crystal & symmetry & method & result \\
\hline
PdAu3Zn2 & C2/m & r²SCAN & free-carrier plasma energy without interband screening 6.73 eV; unscreened plasma energy (minimum over polarisation directions) 6.50 eV; Q$_{LSP}$ (−ε′/ε″) at 633 nm 1.2; solar-weighted absorptance of an optically thick sample 25 %; T$_{vis}$ of a 10 nm film 36 %; width of the photon-energy range with hyperbolic dispersion 0.00 eV \\
orthorhombic Al$_{9}$Y$_{11}$Zn$_{4}$ & Cmmm, No. 65 & r²SCAN & free-carrier plasma energy without interband screening 2.45 eV; unscreened plasma energy (minimum over polarisation directions) 1.65 eV; energy of the lowest plasmon mode 13.73 eV; solar-weighted absorptance of an optically thick sample 43 %; T$_{vis}$ of a 10 nm film 21 %; width of the photon-energy range with hyperbolic dispersion 0.00 eV \\
cubic Cl$_{6}$KRe & F$\bar{4}$3m, No. 216 & r2SCAN+rVV10 & free-carrier plasma energy without interband screening 1.52 eV; energy of the lowest plasmon mode 0.79 eV; energy width of the transparent range above the plasmon 1.63 eV; solar-weighted absorptance of an optically thick sample 84 %; T$_{vis}$ of a 10 nm film 86 %; average interband ε₂ between 800 and 2500 nm 0.07 \\
rhombohedral Ag$_{4}$PdPt$_{2}$ & R$\bar{3}$m, No. 166 & r²SCAN & free-carrier plasma energy without interband screening 6.77 eV; unscreened plasma energy (minimum over polarisation directions) 5.04 eV; Q$_{LSP}$ (−ε′/ε″) at 633 nm 0.52; solar-weighted absorptance of an optically thick sample 30 %; T$_{vis}$ of a 10 nm film 30 %; width of the photon-energy range with hyperbolic dispersion 0.00 eV \\
Hg3Tl4S2 & C2/m & r2SCAN+rVV10 & free-carrier plasma energy without interband screening 1.57 eV; unscreened plasma energy (minimum over polarisation directions) 1.39 eV; energy of the lowest plasmon mode 10.98 eV; onset of interband transitions 0.69 eV; solar-weighted absorptance of an optically thick sample 55 %; T$_{vis}$ of a 10 nm film 24 % \\
InNb4S8 & P63/mmc & r²SCAN & free-carrier plasma energy without interband screening 2.06 eV; unscreened plasma energy (minimum over polarisation directions) 1.95 eV; energy of the lowest plasmon mode 20.45 eV; solar-weighted absorptance of an optically thick sample 68 %; T$_{vis}$ of a 10 nm film 45 %; width of the photon-energy range with hyperbolic dispersion 0.00 eV \\
orthorhombic Ir$_{2}$RuY$_{5}$ & Pbam, No. 55 & r²SCAN & free-carrier plasma energy without interband screening 2.41 eV; unscreened plasma energy (minimum over polarisation directions) 2.34 eV; energy of the lowest plasmon mode 11.64 eV; solar-weighted absorptance of an optically thick sample 45 %; T$_{vis}$ of a 10 nm film 21 %; width of the photon-energy range with hyperbolic dispersion 0.00 eV \\
rhombohedral Au$_{6}$NiZn$_{12}$ & R$\bar{3}$m, No. 166 & r²SCAN & free-carrier plasma energy without interband screening 4.95 eV; unscreened plasma energy (minimum over polarisation directions) 4.48 eV; energy of the lowest plasmon mode 11.31 eV; Q$_{LSP}$ (−ε′/ε″) at 633 nm 0.42; solar-weighted absorptance of an optically thick sample 28 %; T$_{vis}$ of a 10 nm film 14 % \\
Y8GeSe3S3 & R-3m & r²SCAN & free-carrier plasma energy without interband screening 2.47 eV; unscreened plasma energy (minimum over polarisation directions) 2.02 eV; energy of the lowest plasmon mode 16.64 eV; Q$_{LSP}$ (−ε′/ε″) at 633 nm 0.25; solar-weighted absorptance of an optically thick sample 50 %; T$_{vis}$ of a 10 nm film 56 % \\
Hf4InC2S & P-6m2 & r²SCAN & free-carrier plasma energy without interband screening 3.19 eV; unscreened plasma energy (minimum over polarisation directions) 1.92 eV; energy of the lowest plasmon mode 20.02 eV; solar-weighted absorptance of an optically thick sample 48 %; T$_{vis}$ of a 10 nm film 30 %; width of the photon-energy range with hyperbolic dispersion 0.00 eV \\
rhombohedral Ga$_{15}$In$_{2}$Zn$_{2}$ & R$\bar{3}$m, No. 166 & r²SCAN & free-carrier plasma energy without interband screening 5.94 eV; unscreened plasma energy (minimum over polarisation directions) 5.69 eV; energy of the lowest plasmon mode 13.01 eV; Q$_{LSP}$ (−ε′/ε″) at 633 nm 1.3; solar-weighted absorptance of an optically thick sample 16 %; T$_{vis}$ of a 10 nm film 10 % \\
Mg2Pt2Al & C2/c & r²SCAN & free-carrier plasma energy without interband screening 3.92 eV; unscreened plasma energy (minimum over polarisation directions) 3.15 eV; energy of the lowest plasmon mode 14.11 eV; Q$_{LSP}$ (−ε′/ε″) at 633 nm 0.30; solar-weighted absorptance of an optically thick sample 37 %; T$_{vis}$ of a 10 nm film 32 % \\
tetragonal CaIr$_{2}$ScZr & I$\bar{4}$m2, No. 119 & r²SCAN & free-carrier plasma energy without interband screening 3.75 eV; unscreened plasma energy (minimum over polarisation directions) 3.03 eV; energy of the lowest plasmon mode 10.81 eV; solar-weighted absorptance of an optically thick sample 50 %; T$_{vis}$ of a 10 nm film 27 %; width of the photon-energy range with hyperbolic dispersion 0.00 eV \\
SmAgAs2 & P4/nmm & r²SCAN & free-carrier plasma energy without interband screening 4.98 eV; unscreened plasma energy (minimum over polarisation directions) 1.08 eV; energy of the lowest plasmon mode 15.10 eV; solar-weighted absorptance of an optically thick sample 47 %; T$_{vis}$ of a 10 nm film 35 %; width of the photon-energy range with hyperbolic dispersion 0.99 eV \\
tetragonal Al$_{5}$Ga$_{2}$La$_{2}$ & P4/mmm, No. 123 & r²SCAN & free-carrier plasma energy without interband screening 3.97 eV; unscreened plasma energy (minimum over polarisation directions) 3.24 eV; energy of the lowest plasmon mode 13.85 eV; solar-weighted absorptance of an optically thick sample 36 %; T$_{vis}$ of a 10 nm film 10 %; width of the photon-energy range with hyperbolic dispersion 0.00 eV \\
hexagonal AgIn$_{3}$La$_{3}$Pd$_{2}$ & P$\bar{6}$2m, No. 189 & r²SCAN & free-carrier plasma energy without interband screening 3.16 eV; unscreened plasma energy (minimum over polarisation directions) 2.15 eV; energy of the lowest plasmon mode 11.71 eV; Q$_{LSP}$ (−ε′/ε″) at 633 nm 0.08; solar-weighted absorptance of an optically thick sample 43 %; T$_{vis}$ of a 10 nm film 26 % \\
tetragonal InPd$_{4}$Y$_{5}$ & P4/mmm, No. 123 & r²SCAN & free-carrier plasma energy without interband screening 4.91 eV; unscreened plasma energy (minimum over polarisation directions) 4.08 eV; energy of the lowest plasmon mode 11.24 eV; Q$_{LSP}$ (−ε′/ε″) at 633 nm 0.22; solar-weighted absorptance of an optically thick sample 42 %; T$_{vis}$ of a 10 nm film 40 % \\
monoclinic As$_{2}$Ba$_{2}$Pt & C2/m, No. 12 & r2SCAN+rVV10 & free-carrier plasma energy without interband screening 2.21 eV; unscreened plasma energy (minimum over polarisation directions) 0.86 eV; energy of the lowest plasmon mode 11.61 eV; solar-weighted absorptance of an optically thick sample 60 %; T$_{vis}$ of a 10 nm film 40 %; width of the photon-energy range with hyperbolic dispersion 0.26 eV \\
MnCo3N & Pm-3m & r²SCAN & free-carrier plasma energy without interband screening 2.95 eV; energy of the lowest plasmon mode 12.95 eV; solar-weighted absorptance of an optically thick sample 52 %; T$_{vis}$ of a 10 nm film 22 %; average interband ε₂ between 800 and 2500 nm 15 \\
monoclinic Al$_{5}$Ca$_{2}$ & C2/m, No. 12 & r²SCAN & free-carrier plasma energy without interband screening 4.39 eV; unscreened plasma energy (minimum over polarisation directions) 3.40 eV; energy of the lowest plasmon mode 13.02 eV; Q$_{LSP}$ (−ε′/ε″) at 633 nm 0.10; solar-weighted absorptance of an optically thick sample 37 %; T$_{vis}$ of a 10 nm film 16 % \\
orthorhombic IrSiYb & Pnma, No. 62 & r²SCAN & free-carrier plasma energy without interband screening 1.57 eV; unscreened plasma energy (minimum over polarisation directions) 1.22 eV; solar-weighted absorptance of an optically thick sample 50 %; T$_{vis}$ of a 10 nm film 33 %; average interband ε₂ between 800 and 2500 nm 31 \\
orthorhombic As$_{2}$BaCu$_{4}$ & Cmmm, No. 65 & r²SCAN & free-carrier plasma energy without interband screening 4.31 eV; unscreened plasma energy (minimum over polarisation directions) 2.80 eV; energy of the lowest plasmon mode 1.54 eV; energy width of the transparent range above the plasmon 0.00 eV; solar-weighted absorptance of an optically thick sample 53 %; T$_{vis}$ of a 10 nm film 37 % \\
monoclinic PdTe$_{4}$Zr$_{2}$ & C2/m, No. 12 & r2SCAN+rVV10 & free-carrier plasma energy without interband screening 2.05 eV; unscreened plasma energy (minimum over polarisation directions) 1.83 eV; energy of the lowest plasmon mode 17.63 eV; solar-weighted absorptance of an optically thick sample 55 %; T$_{vis}$ of a 10 nm film 37 %; width of the photon-energy range with hyperbolic dispersion 0.00 eV \\
Y3SnB & Pm-3m & r²SCAN & free-carrier plasma energy without interband screening 1.78 eV; energy of the lowest plasmon mode 13.51 eV; solar-weighted absorptance of an optically thick sample 54 %; T$_{vis}$ of a 10 nm film 30 %; average interband ε₂ between 800 and 2500 nm 18 \\
monoclinic Nb$_{4}$Ta$_{3}$W$_{4}$ & C2/m, No. 12 & r²SCAN & free-carrier plasma energy without interband screening 6.19 eV; unscreened plasma energy (minimum over polarisation directions) 6.08 eV; energy of the lowest plasmon mode 14.58 eV; Q$_{LSP}$ (−ε′/ε″) at 633 nm 0.10; solar-weighted absorptance of an optically thick sample 33 %; T$_{vis}$ of a 10 nm film 21 % \\
orthorhombic Ag$_{2}$Ge$_{3}$Sr$_{3}$ & Cmcm, No. 63 & r²SCAN & free-carrier plasma energy without interband screening 2.69 eV; unscreened plasma energy (minimum over polarisation directions) 1.56 eV; energy of the lowest plasmon mode 12.16 eV; solar-weighted absorptance of an optically thick sample 56 %; T$_{vis}$ of a 10 nm film 28 %; width of the photon-energy range with hyperbolic dispersion 0.00 eV \\
BaPtZn2 & R-3m & r²SCAN & free-carrier plasma energy without interband screening 4.72 eV; unscreened plasma energy (minimum over polarisation directions) 2.39 eV; energy of the lowest plasmon mode 10.17 eV; Q$_{LSP}$ (−ε′/ε″) at 633 nm 0.55; solar-weighted absorptance of an optically thick sample 41 %; T$_{vis}$ of a 10 nm film 42 % \\
orthorhombic GeRh$_{2}$Si & Pmn2$_{1}$, No. 31 & r²SCAN & free-carrier plasma energy without interband screening 2.95 eV; unscreened plasma energy (minimum over polarisation directions) 1.51 eV; energy of the lowest plasmon mode 20.75 eV; solar-weighted absorptance of an optically thick sample 54 %; T$_{vis}$ of a 10 nm film 20 %; width of the photon-energy range with hyperbolic dispersion 0.38 eV \\
monoclinic Nb$_{2}$Ta$_{2}$Ti$_{3}$ & C2/m, No. 12 & r²SCAN & free-carrier plasma energy without interband screening 5.32 eV; unscreened plasma energy (minimum over polarisation directions) 4.58 eV; energy of the lowest plasmon mode 13.69 eV; Q$_{LSP}$ (−ε′/ε″) at 633 nm 0.37; solar-weighted absorptance of an optically thick sample 34 %; T$_{vis}$ of a 10 nm film 32 % \\
tetragonal Pd$_{2}$RhY$_{3}$ & P4/mmm, No. 123 & r²SCAN & free-carrier plasma energy without interband screening 5.67 eV; energy of the lowest plasmon mode 11.17 eV; Q$_{LSP}$ (−ε′/ε″) at 633 nm 0.58; solar-weighted absorptance of an optically thick sample 39 %; T$_{vis}$ of a 10 nm film 45 %; width of the photon-energy range with hyperbolic dispersion 0.00 eV \\
Ni3Tl2S2 & R-3m & r²SCAN & free-carrier plasma energy without interband screening 2.83 eV; unscreened plasma energy (minimum over polarisation directions) 2.34 eV; energy of the lowest plasmon mode 7.96 eV; solar-weighted absorptance of an optically thick sample 50 %; T$_{vis}$ of a 10 nm film 37 %; width of the photon-energy range with hyperbolic dispersion 0.00 eV \\
AcHg2Al2 & P4/nmm & r²SCAN & free-carrier plasma energy without interband screening 4.72 eV; unscreened plasma energy (minimum over polarisation directions) 3.78 eV; energy of the lowest plasmon mode 10.59 eV; solar-weighted absorptance of an optically thick sample 40 %; T$_{vis}$ of a 10 nm film 18 %; width of the photon-energy range with hyperbolic dispersion 0.00 eV \\